At the r2SCAN+rVV10 level, one He atom in non-crystalline HfSiO4 (at the transition state in one cell's bottleneck window, ringed by 4 hafnium, 2 silicon and 6 oxygen atoms, centered 2 Å from the nearest atom of the unperturbed matrix, closest approach 2.29 Å between helium and oxygen) (remark: a learned potential made the glass) shows a Bader atomic charge Q(He) of -0.02 e, a max. glass-atom displacement of 0.29 angstrom and an energy cost of deforming the glass of 0.08 eV. At the r2SCAN+rVV10 level, one He atom in densified vitreous SiO2 (site of lowest insertion energy in one supercell, nearest atom of the unperturbed glass 3.01 Å from its center, tightest contact He–O 3.01 Å, thermal motion neglected) (remark: the glass is a bond-switching model) shows a Bader atomic charge Q(He) of -0.01 e, a max. glass-atom displacement of 0.01 angstrom and an energy cost of deforming the glass of 0.00 eV. According to r2SCAN+rVV10, one He atom in non-crystalline Zr2Al2O7 (site of lowest insertion energy in one supercell, nearest atom of the unperturbed glass 2.55 Å from its center, tightest contact He–O 2.57 Å, thermal motion neglected) (remark: a learned potential made the glass) has a Bader atomic charge Q(He) of -0.03 e, a max. glass-atom displacement of 0.03 angstrom and an energy cost of deforming the glass of 0.01 eV. At the r2SCAN+rVV10 level, one He atom in non-crystalline Si2N2O (site of lowest insertion energy in one supercell, nearest atom of the unperturbed glass 2.76 Å from its center, tightest contact He–N 2.78 Å, thermal motion neglected) (remark: a learned potential made the glass) shows a Bader atomic charge Q(He) of -0.02 e, a max. glass-atom displacement of 0.03 angstrom and an energy cost of deforming the glass of 0.00 eV. At the r2SCAN (VASP) level, an interstitial helium atom at a (110)-oriented antiphase boundary in gallium arsenide in F-43m (translated along the interface relative to the ideal geometry, total charge 0) shows a QTAIM charge of He at the energetically most favorable site in the fault of -0.1 e, a minimum He–Ga separation for the most stable site within the fault of 2.466 angstrom, a QTAIM charge of He at a site remote from the fault of -0.1 e, a shortest He–Ga bond length far from the fault of 2.506 angstrom and a relaxation volume far from the fault of 3.8 Å3.